Calculated properties

Compound  Case  Theory  Remark  ⁶⁷Zn quadrupole coupling constant (C_Q) [MHz]
amorphous InGaZnO₄ (a-InGaZnO₄)  Zn atom (bonded to 4 O; 3.95 Å from the defect) at an O vacancy (charge +2; the missing O was bonded to 2 In, 1 Ga and 1 Zn; nearest metals In at 2.3 Å, Zn at 2.4 Å, In at 2.5 Å, Ga at 2.8 Å and Zn at 3.3 Å)  HSE06 on r2SCAN geometries  such values missed their lab check; a learned potential made the glass  29.9